Task: estimate the DFT-PBEsol result for Si$_5$C$_3$ in P$\bar{4}$3m.
Answer: H$_V$ (empirical estimate) 17.26 GPa, polycrystalline longitudinal sound velocity 10.40 km s⁻¹, polycrystalline shear wave velocity 6.242 km s⁻¹ and Debye temperature Θ$_D$ from the average sound velocity 886.2 K

Task: estimate the DFT-PBEsol result for PtNi$_3$Al$_4$ (110) in P4/mmm (4.1 Å slab).
Answer: average nearest-neighbor distance 2.453 Å, separation of the film's two opposite outermost atomic planes 2.205 Å and closest atom–atom distance 2.429 Å

Task: estimate the DFT (r2SCAN) result for the Zn$_{Co}$ defect in CoAl$_3$ in P4/mmm (1/8 substitution).
Answer: N(E) within ~0.4 eV of E$_F$ 0.434 states/eV per atom

Task: estimate the DFT (r2SCAN) result for Sr$_2$CuO$_4$ (001) in I4/mmm (12.1 Å slab) (remark: doubtful).
Answer: N(E) within ~0.2 eV of E$_F$ 0.271 states/eV per atom

Task: estimate the PBE+D3(BJ) result for CrSiTe$_3$ in R$\bar{3}$.
Answer: volume 26.0 Å³/atom

Task: estimate the DFT-PBEsol result for ZrPbSi$_3$Ge$_5$ in Imm2.
Answer: theoretical density 5.075 g/cm^3, average nearest-neighbor distance 2.467 Å, lattice parameter a 4.009 Å, b 4.010 Å, c-axis lattice parameter 30.36 Å and mean bond length at the Pb site for 4-fold coordination 2.678 Å

Q: What does DFT (LDA) give for Fe$_3$Ge$_2$ in P$\bar{6}$m2?
A: The N(E) within ~0.2 eV of E$_F$ is 0.718 states/eV per atom, the spin polarization near the Fermi level is -32.36 % and the highest spin moment of any atom is 2.256 μB.

Task: estimate the DFT-PBE result for NbAl5 in P6322.
Answer: lattice parameter a 5.007 Å, c-axis lattice parameter 9.050 Å, theoretical density 3.850 g/cm^3, average nearest-neighbor distance 2.810 Å and closest atom–atom distance 2.808 Å

Task: estimate the hybrid DFT (HSE06) result for the P$_{Si}$ defect (site 4 of 8) in SnGe$_3$Si$_8$ in P3m1 (1/24 substitution).
Answer: total spin moment per cell 1 μB and highest spin moment of any atom 0.055 μB

Task: estimate the DFT (r2SCAN) result for Fe substituting for Ni in NiZnAl4 in I422 (1 in 4) (remark: doubtful: it includes the strain energy of another functional's geometry).
Answer: ΔE$_{sub}$ 1.10 eV

Task: estimate the DFT (r2SCAN) result for ScCoSi (010) in Pnma (8.0 Å slab) (remark: doubtful: it includes the strain energy of another functional's geometry).
Answer: specific surface energy 2.28 J m-2

Task: estimate the revPBE result for Al$_3$PAsSb (010) in Cm (8.2 Å slab).
Answer: ionization potential (IP) 5.11 eV

Q: What does DFT (r2SCAN) give for rock-salt GaN (001) in Fm$\bar{3}$m (8.4 Å slab)?
A: The ionization potential (IP) is 4.79 eV.
Experiment gives GaN (P63mc) an ionisation energy of 7.5 eV (p-type; sum of electron affinity and band gap).

Task: estimate the BLYP result for monoclinic Li$_2$ZrO$_3$ (010) (13.6 Å slab) (remark: doubtful: it includes the strain energy of another functional's geometry).
Answer: specific surface energy 2.20 J m-2

Q: What does revPBE+D3 give for the S$_{N}$ defect (site 1 of 2) in β-Si$_3$N$_4$ (1/24 substitution) (remark: doubtful: it includes the strain energy of another functional's geometry)?
A: The ΔE$_{sub}$ is 5.46 eV.

Q: What does PET-OMat-S (machine-learned potential) give for BeZn$_2$S$_2$Se (11$\bar{2}$0) in P3m1 (7.5 Å slab)?
A: The specific surface energy is 0.26 J m-2.

Q: What does DFT-PBEsol give for monoclinic GaAlO$_3$ (100) (11.8 Å slab)?
A: The average nearest-neighbor distance is 1.810 Å, the separation of the film's two opposite outermost atomic planes is 9.856 Å and the closest atom–atom distance is 1.761 Å.

Task: estimate the SevenNet-0 (machine-learned potential) result for the (11-20) surface of VNbCN in P3m1 (4.3 Å film).
Answer: specific surface energy 2.17 J m-2

Task: estimate the DFT-PBEsol result for Co$_3$RhAg$_2$Cu$_2$ in P1.
Answer: total magnetic moment per atom 0.70 μB/atom

Task: estimate the RPBE result for ordered In$_{0.75}$Al$_{0.25}$P (11$\bar{2}$0) in P3m1 (10.2 Å slab).
Answer: ionization potential (IP) 5.16 eV

Q: What does DFT-PBE give for YScSiO$_5$ in C2 (remark: doubtful: it includes the strain energy of another functional's geometry)?
A: The E$_{form}$ is -3.31 eV per atom.

Task: estimate the MACE-MPA-0 (machine-learned potential) result for Ni$_2$Al$_5$ (11$\bar{2}$0) in R$\bar{3}$m (4.2 Å slab).
Answer: specific surface energy 1.27 J m-2

Q: What does DFT-PBEsol give for the neutral Sn$_{Ge}$ defect (next to 1 Si and 3 Sn) in ordered Sn$_{0.5}$Ge$_{0.25}$Si$_{0.25}$ in P3m1 (32-atom host supercell, chemical potentials taken from the elemental phases)?
A: The defect formation energy is 0.26 eV.

Task: estimate the DFT-PBEsol result for a free-standing 2D crystal of In$_3$Al$_2$GaSe$_6$ (remark: doubtful).
Answer: electron affinity (EA) 3.99 eV